Computed values

## PbSn₄S₅ (space group R-3m)
r2SCAN meta-GGA results
calculated electronic band gap: 0.0 eV